DFT results

Formula; Space group; System; Functional; Remark; Result
Cr₂TiO₅; Cmcm; -; r2SCAN+U; without LO-TO splitting; highest phonon wavenumber at q = 0 (without LO–TO splitting) 801 cm^-1
K2NiF4-type Rb2MgF4; I4/mmm; -; r2SCAN; -; "highest lattice vibrational frequency 510 cm^-1; frequency of the uppermost LO branch as q → 0 510 cm^-1; phonon band center 220 cm^-1; Debye temperature from the mean phonon frequency 422 K; maximum phonon gap 13 cm^-1; zero-point vibrational energy (ZPVE) 40.9 meV/atom"
RuIrF₆; R-3; -; r2SCAN; without LO-TO splitting; highest phonon wavenumber at q = 0 (without LO–TO splitting) 551 cm^-1
C₁₂H₂AgBr₂N₄; P-1; -; r2SCAN + spin-orbit coupling; The undoped crystal's own electrons and holes change the coefficient by 10 μV/K or more up to 10¹⁸ per cm³ at 300 K, up to 10²⁰ at 600 K and up to 10²⁰ at 900 K, and the second set's often at heavier doping and lower temperature too. Those values hang on the gap, and on giving electrons and holes the same relaxation time. r2SCAN usually makes a gap too narrow. HSE06 gives these bands a gap of 0.55 eV; "300 K intrinsic carrier concentration 3.3e+17 cm⁻³; 600 K intrinsic carrier concentration 2.2e+19 cm⁻³; 900 K intrinsic carrier concentration 1e+20 cm⁻³"
catangasite (Ca₃Ga₃TaSi₂O₁₄); -; -; r2SCAN; -; "mean onsite force constant of the calcium atoms 106 N/m; mean onsite force constant of the gallium atoms 369 N/m; mean onsite force constant of the tantalum atoms 530 N/m; mean onsite force constant of the silicon atoms 742 N/m; mean onsite force constant of the oxygen atoms 278 N/m"
ThO2; Fm-3m; at 300 K; r2SCAN; -; "phonon frequency below which 50% of the heat is carried for a grain size of 100 nm 125 cm^-1; phonon frequency below which 90% of the heat is carried for a grain size of 100 nm 349 cm^-1"
IrTe₂; C2/m; -; PBEsol + spin-orbit coupling; -; phonon energy at which the cumulative resistivity at 77 K reaches 50% of its total 12 meV
Sc₃SnB; Pm-3m; n-type carriers; r2SCAN + spin-orbit coupling; The undoped crystal's own electrons and holes change the coefficient by 10 μV/K or more up to 10²¹ per cm³ at 300 K, up to 10²¹ at 600 K and up to 10²¹ at 900 K, and the second set's often at heavier doping and lower temperature too. Those values, of which some even have their sign reversed, hang on the overlap, and on giving electrons and holes the same relaxation time. r2SCAN can close a real gap. HSE06 gives these bands no gap; "Seebeck coefficient at 300 K and a carrier concentration of 1e+18 cm⁻³ 36 μV K⁻¹; Seebeck coefficient at 300 K and a carrier concentration of 1e+19 cm⁻³ 36 μV K⁻¹; Seebeck coefficient at 300 K and a carrier concentration of 1e+20 cm⁻³ 35 μV K⁻¹; Seebeck coefficient at 300 K and a carrier concentration of 1e+21 cm⁻³ -17 μV K⁻¹"
TlCoF₃; Pm-3m; -; r2SCAN+U; -; heat of formation -2.2 eV/atom
HoTl; Pm-3m; -; r2SCAN; -; "highest lattice vibrational frequency 130 cm^-1; phonon band center 72 cm^-1; Debye temperature from the mean phonon frequency 139 K; maximum phonon gap 0 cm^-1; zero-point vibrational energy (ZPVE) 13.4 meV/atom; c_v at 298 K 0.134 kJ/(kg K)"
SrCo2(AsO4)2; R-3; -; r2SCAN+U; -; "vibrational Helmholtz energy A_vib at 50 K 68 meV/atom; vibrational Helmholtz energy A_vib at 100 K 66 meV/atom; vibrational Helmholtz energy A_vib at 200 K 55 meV/atom; vibrational Helmholtz energy A_vib at 298 K 37 meV/atom; vibrational Helmholtz energy A_vib at 600 K -54 meV/atom; vibrational Helmholtz energy A_vib at 1000 K -230 meV/atom"
TeSe₂; P2₁; valence-band holes; r2SCAN + spin-orbit coupling; The undoped crystal's own electrons and holes change the coefficient by 10 μV/K or more up to 10¹⁸ per cm³ at 900 K, and the second set's often at heavier doping and lower temperature too. Those values hang on the gap, and on giving electrons and holes the same relaxation time. r2SCAN usually makes a gap too narrow. HSE06 gives these bands a gap of 1.25 eV; "maximum S²σ/τ at 300 K 12 ×10¹⁰ W/(m K² s); maximum S²σ/τ at 600 K 31 ×10¹⁰ W/(m K² s); maximum S²σ/τ at 900 K 47 ×10¹⁰ W/(m K² s)"
Cd₃Te₂S; P3m1; T/K = 300; r2SCAN+rVV10; -; "frequency at which the normalised accumulated lattice thermal conductivity reaches 50% 24 cm^-1; frequency at which the normalised accumulated lattice thermal conductivity reaches 90% 63 cm^-1"
Sn₂Sb₂Te₅; P-3m1; -; r2SCAN+rVV10; without LO-TO splitting; highest phonon wavenumber at q = 0 (without LO–TO splitting) 162 cm^-1
BiAlO₃; R-3; T/K = 600; r2SCAN+rVV10; -; "frequency at which the normalised accumulated lattice thermal conductivity reaches 50% 45 cm^-1; frequency at which the normalised accumulated lattice thermal conductivity reaches 90% 302 cm^-1"
BaSr3Si2; Pmc21; at 300 K; r2SCAN; -; "cubic-to-harmonic force ratio in percent at classical thermal displacements 18; four-phonon percentage of the total scattering rate of heat-carrying phonons 12; percentage of lattice thermal conductivity from wave-like tunnelling 12"